DFT results

At the DFT (PBEsol) level, TaNbSb2 (Imm2) (+1.6% biaxial strain in the (100) plane, other dimensions held) shows an energy relative to the unstrained cell of 8.707 meV/atom and a mean in-plane stress, positive in tension of 4.400 GPa.

At the PET-OMat-S (machine-learned potential) level, Cu$_{3}$NiPt (R3m, No. 160) (under biaxial strain of +2% in the (0001) plane) shows an energy relative to the unstrained cell of 9.695 meV/atom and a mean in-plane stress, positive in tension of 5.848 GPa.

At the PET-OMAD-S (machine-learned potential) level, VTiZrN$_{3}$ (P3m1, No. 156) (+1.6% uniaxial strain parallel to [1$\bar{1}$00]) shows an energy relative to the unstrained cell of 2.033 meV/atom and a uniaxial stress, positive in tension of 4.123 GPa.

According to DFT-LDA, ordered In$_{0.5}$Ga$_{0.5}$P$_{0.5}$Sb$_{0.5}$ (Pmm2, No. 25) (under biaxial strain of -1% in the (001) plane) has an energy relative to the unstrained cell of 1.552 meV/atom and a mean in-plane stress, positive in tension of -0.959 GPa.

According to SevenNet-0 (machine-learned potential), ordered ZnSn$_{0.5}$Ge$_{0.5}$O$_{3}$ (R3, No. 146) (under biaxial strain of -1.5% in the (10$\bar{1}$0) plane) has an energy relative to the unstrained cell of 4.415 meV/atom and a mean in-plane stress, positive in tension of -4.394 GPa.

At the SevenNet-0 (machine-learned potential) level, Al$_{2}$YLaO$_{6}$ (Imm2, No. 44) (-1.5% uniaxial strain parallel to [001]) shows an energy relative to the unstrained cell of 2.172 meV/atom and a uniaxial stress, positive in tension of -4.271 GPa.

At the DFT (PBEsol) level, GeSi3 (R3m) (-1.5% biaxial strain in the (0001) plane) shows an energy relative to the unstrained cell of 6.109 meV/atom and a mean in-plane stress, positive in tension of -3.170 GPa.

According to DFT (PBEsol), Ti$_{4}$Pb$_{2}$O$_{9}$F$_{2}$ (C2/m, No. 12) ([010]–[100] shear strain: +1.12%) has an energy relative to the unstrained cell of 0.281 meV/atom and a shear stress of 0.651 GPa.

According to GFN1-xTB (tight binding), zinc-blende BP (+3% uniaxial strain parallel to [111]) has an energy relative to the unstrained cell of 11.55 meV/atom and a uniaxial stress, positive in tension of 10.12 GPa.

At the DFT (PBEsol) level, ordered Hf$_{0.5}$Zr$_{0.5}$O$_{2}$ (P2$_{1}$/m, No. 11) (under biaxial strain of -0.8% in the (001) plane) shows an energy relative to the unstrained cell of 1.548 meV/atom and a mean in-plane stress, positive in tension of -2.546 GPa.

According to DFT-LDA, PbSiF$_{6}$ (R$\bar{3}$, No. 148) (under biaxial strain of +1% in the (10$\bar{1}$0) plane) has an energy relative to the unstrained cell of 0.274 meV/atom and a mean in-plane stress, positive in tension of 0.455 GPa.

At the DFT (PBE) level, O3-RhNaO$_{2}$ (+1.5% biaxial strain in (0001), no Poisson relaxation) shows an energy relative to the unstrained cell of 5.377 meV/atom and a mean in-plane stress, positive in tension of 4.941 GPa.

At the r2SCAN meta-GGA level, cubic SnBaO$_{3}$ (+1% uniaxial strain parallel to [001]) shows an energy relative to the unstrained cell of 0.984 meV/atom and a uniaxial stress, positive in tension of 2.362 GPa.

At the rev-vdW-DF2 level, layered hexagonal AlN (under biaxial strain of +1.5% in the (10$\bar{1}$0) plane) shows an energy relative to the unstrained cell of 4.158 meV/atom and a mean in-plane stress, positive in tension of 4.409 GPa.

At the DFT (PBEsol) level, Sn$_{4}$PbSeTe$_{4}$ (I4/mmm, No. 139) (under biaxial strain of -1% in the (001) plane) shows an energy relative to the unstrained cell of 2.751 meV/atom and a mean in-plane stress, positive in tension of -1.467 GPa.

At the PET-OMAD-S (machine-learned potential) level, a 2D slab of Al$_{2}$MgH$_{8}$ (+1.5% in-plane biaxial strain) shows an energy relative to the unstrained cell of 1.171 meV/atom and a mean in-plane stress, positive in tension of 0.500 N/m.

At the PBE+SOC level, Cs (Im-3m) (-3% biaxial strain in the (111) plane) (remark: doubtful) shows an energy relative to the unstrained cell of 5.671 meV/atom.

At the MACE-MPA-0 (machine-learned potential) level, HfZrMoN3 (P3m1) (+2.4% biaxial strain in the (0001) plane, other dimensions held) shows an energy relative to the unstrained cell of 23.34 meV/atom and a mean in-plane stress, positive in tension of 12.93 GPa.

According to CHGNet 0.3.0 (machine-learned potential), Ba2ScNbO6 (Pmm2) (+1.2% biaxial strain in the (010) plane) has an energy relative to the unstrained cell of 2.543 meV/atom and a mean in-plane stress, positive in tension of 2.163 GPa.

At the PET-OMAD-S+D3(BJ) (machine-learned potential) level, VAlSe$_{4}$ (I$\bar{4}$, No. 82) (under biaxial strain of -2.4% in the (001) plane) shows an energy relative to the unstrained cell of 3.547 meV/atom and a mean in-plane stress, positive in tension of -1.075 GPa.

At the DFT (PBE) level, Fe$_{2}$BiLaO$_{6}$ (R3, No. 146) (under biaxial strain of -2% in the (0001) plane) (remark: doubtful) shows an energy relative to the unstrained cell of 9.871 meV/atom.

At the r2SCAN meta-GGA level, CaCu5-type Cu$_{5}$Y (-1.5% biaxial strain in (0001), no Poisson relaxation) shows an energy relative to the unstrained cell of 6.491 meV/atom and a mean in-plane stress, positive in tension of -4.366 GPa.

According to MEAM (force field), CuCo (P$\bar{6}$m2, No. 187) (under biaxial strain of +0.75% in the (10$\bar{1}$0) plane) has an energy relative to the unstrained cell of 1.146 meV/atom and a mean in-plane stress, positive in tension of 2.082 GPa.

At the DFT (PBEsol) level, CuAu-ordered Ga$_{0.5}$Al$_{0.5}$N (-1% uniaxial strain parallel to [001]) shows an energy relative to the unstrained cell of 0.576 meV/atom and a uniaxial stress, positive in tension of -1.624 GPa.